Crystal	System	Functional	Result
gaseous PhCF3	name: trifluoromethylbenzene	ωB97X-D3(BJ)	Hirshfeld charge on each F atom -0.09 e; least positive Hirshfeld charge on one C atom that bears no H -0.05 e; most positive Hirshfeld charge on one C atom that bears no H 0.24 e; Hirshfeld charge on each CH group 0.02 e
gaseous CF3CN⁻	doublet, anion of: trifluoroacetonitrile	ωB97X-D3(BJ)	Hirshfeld charge on each F atom -0.13 e; least positive Hirshfeld charge on one C atom -0.31 e; most positive Hirshfeld charge on one C atom 0.15 e; Hirshfeld charge on the N atom -0.44 e; Hirshfeld spin population on each F atom 0.02; lowest Hirshfeld spin population on one C atom 0.14
gaseous (COF)2⁺	doublet, cation of: oxalyl fluoride	ωB97X-D3(BJ)	Hirshfeld charge on each F atom 0.11 e; Hirshfeld charge on each C atom 0.36 e; Hirshfeld charge on each O atom 0.03 e; Hirshfeld spin population on each F atom 0.05; Hirshfeld spin population on each C atom 0.09; Hirshfeld spin population on each O atom 0.36